DFT results

We ran r²SCAN on RbTcF5 in C2/c, monoclinic and found that its energy above the convex hull is 33 meV atom⁻¹, its cohesive energy Ec is 4.32 eV per atom and its crystallographic density Dx is 3.86 g/cm^3.